Calculations on chalcopyrite CdSnP₂ with r2SCAN, without spin-orbit coupling, at 300 K yield an electron density-of-states effective mass of 0.08 m_0 and a hole density-of-states effective mass of 0.48 m_0.